Calculations on the gas-phase dissociation Mg(EtCp)(OH)⁺ → Mg(OH) + EtCp⁺ with ωB97M-V//ωB97X-D3(BJ) (remark: not checked against measurements; a ground state's spin is unsure) yield a dissociation energy at 0 K of 3.31 eV.

With HSE06 on r²SCAN geometries, we obtain for a Ga atom (bonded to 4 O; 3.58 Å from the defect) at interstitial H (charge +1; as a hydroxyl; nearest metals Ga at 2.4 Å, Ga at 2.6 Å, Ga at 2.8 Å, In at 3.1 Å and Zn at 3.1 Å) in amorphous In-Ga-Zn oxide (In:Ga:Zn = 2:1:1) (remark: such values missed their lab check; a learned potential made the glass; the sign means little, as η is near 1) a nuclear quadrupole coupling constant C_Q of ⁷¹Ga of -18.5 MHz.

With G0W0 from r²SCAN + r²SCAN relaxation energies, we obtain for vanadium (V, which isn't a vacancy) on Dy's site in Dy2O3 (Ia-3) (on the 24d site with 6 O neighbours at a mean 2.28 Å) (remark: less sure for a partly filled d or f shell; the host's gap may be too narrow; not converged with the cell's size; not checked against measurements) a (2+/+) defect level above the top of the valence band of 2.23 eV.

Calculations on gaseous Rh(MeCp)(CO) (name: carbonyl(methylcyclopentadienyl)rhodium) with G0W0@ωB97X-D3(BJ)//ωB97X-D3(BJ) (remark: not checked against measurements; a ground state's spin is unsure) yield a BE of occupied level 1 (levels counted from the highest, degeneracies grouped) of 6.7 eV, a BE of occupied level 2 (levels counted from the highest, degeneracies grouped) of 7.8 eV, a BE of occupied level 3 (levels counted from the highest, degeneracies grouped) of 8.5 eV, a BE of occupied level 4 (levels counted from the highest, degeneracies grouped) of 9.2 eV, a BE of occupied level 5 (levels counted from the highest, degeneracies grouped) of 9.7 eV and a BE of occupied level 6 (levels counted from the highest, degeneracies grouped) of 10.1 eV.

With r²SCAN ΔSCF, we obtain for the nearest metal to an H on metal at an O vacancy holding one H (charge -1; with two electrons trapped on metals) in amorphous mixed oxide of indium, gallium and zinc in the atomic proportions 1:3:6 (remark: not checked against measurements; a learned potential made the glass; without the cell's charged background, about 0.2 eV higher per unit of positive charge; most sites may ionize in a larger cell; most sites are probably less stable than at charge +1) a Ga 2p binding energy minus its mean value in the defect-free film (averaged over 11 Ga sites) of 0.05 eV, a Ga 2p BE shift vs. the defect-free film's Ga mean (lowest of 11 Ga sites) of -0.32 eV and a Ga 2p core-level shift (CLS) from the mean Ga 2p BE of the defect-free film, maximum across the 11 sites that are Ga of 0.49 eV.

Calculations on the reaction CH3CH2I* → CH2CH2I* + H* on Ir(111) precovered with 1.9 (MeCp) per nm² (1.61 nm² cell) with harmonic transition-state theory on RPBE//rev-vdW-DF2 (remark: any barrier to entering the layer is left out; further bonds break past the saddle) yield a log10 γ (reaction probability per gas-phase collision with the surface, no blocking by the layer, 300 °C) of -10.7.

With B3LYP-D4/C-PCM, we obtain for the second intermediate in the aqueous cleavage of the Zr-O bond of Zr(OSiH3)2(OH)-OSiH3 (a cluster model of a silicate of Zr) by H3PO4 (3 further explicit waters, etchant at 1 mol/L, a path on which the metal first binds the new group; at this point: with the bond whole and a new group other than water on the metal) a Zr–O distance to the leaving group of 2.325 Å.

With r²SCAN+rVV10, we obtain for an N dangling bond (backed by three Ga) near the interface of SiO2 on the polar faces of GaN (0.9 Å into the GaN from interface 2, the N face, (000-1), of GaN against SiO2, total charge 0, reaction: N-H + H′2 → N-H′ + HH′) (remark: one path at one site in one model; not checked against measurements) an initial-state energy EIS referenced to the isolated neutral passivated dangling bond and H2(g) of -0.10 eV, a transition-state energy relative to the isolated neutral passivated site and gas-phase H2 of 2.33 eV and a final-state energy relative to the isolated neutral passivated site and gas-phase H2 of -0.10 eV.

With RPBE ΔSCF on r²SCAN+rVV10 geometries, we obtain for a surface W atom (bonded to 10 W, and to C of the adsorbate; level with the adsorbate-free surface's top heavy atom) beside the adsorbed product of the step NMe2* → NMe* + CH3* (earlier: NMe2 is adsorbed alone) on clean W(110) (coverage 0.88 × 10¹⁴ cm⁻²) (remark: its lab check passed, but had no case like this; the product may have lower forms) a W 4f7/2 binding energy (referenced to the Fermi level, calibrated to one measured line) of 31.21 eV and a W 4f7/2 chemical shift referenced to the substrate's own W 4f7/2 line of -0.18 eV.

With DFT-r2SCAN, we obtain for interstitial H in ZnTe (F-43m) (net spin 0 μB at charge +1 and 1 μB at charge 0) (remark: one charge is never the lowest (negative U)) a configuration-coordinate difference ΔQ between the q = +1 and q = 0 equilibrium geometries of 4.21 amu^½ Å and a maximum atomic displacement between charge states +1 and 0 of 0.29 Å.

Calculations on the reaction NH2N(CH3)2(g) → NH2* + N(CH3)2* (dissociative adsorption; NH2 goes to the N rest atom and N(CH3)2 to the Al adatom) at an adatom and the nearest rest atom (bare Al and bare N) on clean AlN(000-1)-(2×2) surface with Al adatoms (1.00 nm² supercell) with RPBE//r²SCAN+rVV10 (remark: not checked against measurements) yield an adsorption energy of the reactant before it reacts (negative values mean binding) of -1.56 eV.

With PBEsol on r²SCAN geometries, we obtain for the recoil ejection of Cl from the surface of initially bare amorphous InGaZnO4, then modified (added HCl: 3.4 per nm²) (kick along the outward normal to the Cl atom, which has 1 Cl-In bond to the surface and lies 0.01 Å below the highest atom, 1.16 nm² cell at 0 K) (remark: not checked against measurements; a learned potential made the glass) an E_removal (neutral Cl to infinite separation, unrelaxed) of 4.01 eV.

Calculations on an isolated Mo adatom on Al(111) whose top layer contains Zr at a fraction of 1/4 with r²SCAN+rVV10 (remark: the adatom is metastable, as it's lower once it enters or rearranges the surface; functionals disagree on its spin; the added element's arrangement is assumed) yield a ΔEex (exchange with a surface atom) of -2.229 eV.

With LAK on r²SCAN geometries, we obtain for a Zn atom (bonded to 4 O; 3.86 Å from the defect) at an O vacancy (charge +2; the missing O was bonded to 1 Ga and 3 Zn; nearest metals Zn at 2.1 Å, Zn at 2.3 Å, Ga at 2.9 Å, Zn at 2.9 Å and Zn at 3.4 Å) in amorphous mixed oxide of indium, gallium and zinc in the atomic proportions 1:1:2 (remark: such values missed their lab check; a learned potential made the glass) a ⁶⁷Zn quadrupolar coupling constant C_Q of 34.6 MHz.

Calculations on the band of the skeletal bend at C bonded to two C, Co and N (mixed with the skeletal bend at CH bonded to two C and Co; the 2nd highest in wavenumber of 3 such; one mode per cell) at the reacting site after the step aniline → NHPh* + H* (aniline dissociates at a bond to H) on clean Co(0001) (0.8 nm² surface cell) with DFT-PBEsol (remark: not checked against measurements; the product may have lower forms) yield an infrared intensity per cell for polarization perpendicular to the surface of 0.9 km/mol.

Calculations on a Bi substitutional on Si (BiSi) in α-quartz SiO2 (charge 0, spin 1/2, about C1 symmetry, nucleus: Bi with 4 O at 2.02 to 2.11 Å, part of the defect, 2.11 Å from the atom with the most spin) with PBEsol on HSE06 geometries yield a net unpaired spin inside the atomic Voronoi polyhedron of 0.216 electrons.